Computed values

transition-state theory on HSE06-D3(BJ)//r²SCAN+rVV10 predicts that the reaction O-[C3H9Si]* + Hf(OtBu)4 → O-Hf(OtBu)3* + [C3H9Si]OtBu (Hf(OtBu)4 = tetrakis(tert-butoxo)hafnium) at a full inhibitor layer of (dimethylamino)trimethylsilane (bound by SiMe3(NMe2) + H* → SiC3H9* + C2H7N; 2.8 per nm²), less one molecule per cell, on amorphous SiO2 with 4.1 OH/nm² (A = 1.45 nm², P = 10 Pa) (remark: not checked against measurements; one patch of a glass that a learned potential made; the slab has a lower form; with estimated vibrations) has a log10 of the rate constant from the adsorbed state in s⁻¹ at 250 °C of -20.6. transition-state theory on rev-vdW-DF2//r²SCAN+rVV10 gives the reaction Mo(NtBu)2(NMe2)2 → Mo(NtBu)2(NMe2)* + NMe2* (Mo(NtBu)2(NMe2)2 = bis(tert-butylimido)bis(dimethylamido)molybdenum) at a full inhibitor layer of ethanol (bound by EtOH → C2H5O* + ½ H2; 5.9 per nm²) on clean (110) surface of molybdenum (A = 1.54 nm², P = 10 Pa) (remark: not checked against measurements; an unconfirmed saddle; its electronic state is in doubt; the inhibitors move aside, over an unknown barrier; with estimated vibrations) a log10 of the rate constant from the adsorbed state in s⁻¹ at 250 °C of -21.8. transition-state theory on ωB97M-V//r²SCAN+rVV10 gives the reaction Si-H* + PH2(tBu) → Si-PH2* + isobutane (PH2(tBu) = (tert-butyl)phosphine) on Si(110), with one H on each top Si atom (1.25 nm² cell, gas at 10 Pa) (remark: r2SCAN+rVV10 missed its lab check on sticking probabilities; from a constrained structure, not a true saddle; with estimated vibrations) a log10 of the rate constant from the adsorbed state in s⁻¹ at 250 °C of -28.0. transition-state theory on ωB97M-V//r²SCAN+rVV10 gives the reaction Hf(NMe2)4 → HfC8H24N4(H)* (in which the surface's O-H bond parts, with what it took from the surface in brackets; Hf(NMe2)4 = tetrakis(dimethylamido)hafnium) at a full inhibitor layer of 3-hexyne (bound by hexyne + H* → C6H11*; 2.5 per nm²), less one molecule per cell, on amorphous HfO2 with 6.7 OH/nm² (A = 1.19 nm², P = 10 Pa) (remark: not checked against measurements; an unconfirmed saddle; one patch of a glass that a learned potential made; with estimated vibrations) a log10 of the rate constant from the adsorbed state in s⁻¹ at 250 °C of 8.3. transition-state theory on rev-vdW-DF2//r²SCAN+rVV10 gives the reaction [C4H9S]* + HfCp(OMe)3 → OMe* + [C4H9S]Hf(C5H5)(OMe)2 (HfCp(OMe)3 = (cyclopentadienyl)trimethoxohafnium) at a full inhibitor layer of butanethiol (bound by BuSH → C4H9S* + ½ H2; 5.7 per nm²), less one molecule per cell, on clean (0001) surface of ruthenium (A = 1.57 nm², P = 10 Pa) (remark: not checked against measurements; from a constrained structure, not a true saddle; the true top may be higher; with estimated vibrations) a log10 of the rate constant from the adsorbed state in s⁻¹ at 250 °C of -21.1. transition-state theory on optB88-vdW//r²SCAN+rVV10 predicts that the reaction OctSH → C8H17S* + H* (OctSH = 1-octanethiol) on clean (110) surface of tungsten (A = 1.48 nm², P = 10 Pa) (remark: r2SCAN+rVV10 missed its lab check on sticking probabilities; crowded by its periodic images; with estimated vibrations) has a log10 of the rate constant from the adsorbed state in s⁻¹ at 250 °C of 9.5. transition-state theory on ωB97M-V//r²SCAN+rVV10 predicts that the reaction N-[C2H6ClSi]* + HfCl4 → N-HfCl3* + [C2H6ClSi]Cl at a full inhibitor layer of dichlorodimethylsilane (bound by SiMe2Cl2 + H* → SiC2H6Cl* + HCl; 2.6 per nm²) on amorphous Si3N4 with 4.3 NH2 and 4.3 NH per nm² (1.16 nm² cell, gas at 10 Pa) (remark: not checked against measurements; a higher saddle may lie on the way; its edge-sharing tetrahedra may be unusually reactive; one patch of a glass that a learned potential made; the slab has a lower form; with estimated vibrations) has a log10 of the rate constant from the adsorbed state in s⁻¹ at 250 °C of -15.7. transition-state theory on ωB97M-V//r²SCAN+rVV10 gives the reaction Hf(NEtMe)4 → Hf(NEtMe)3* + NEtMe* (Hf(NEtMe)4 = tetrakis(ethylmethylamido)hafnium) on amorphous Al2O3 with 7.2 OH per nm² (2.22 nm² cell, gas at 10 Pa) (remark: r2SCAN+rVV10 missed its lab check on sticking probabilities; includes a surface proton's move; one patch of a glass that a learned potential made; the slab has a lower form; with estimated vibrations) a log10 of the rate constant from the adsorbed state in s⁻¹ at 250 °C of 3.6.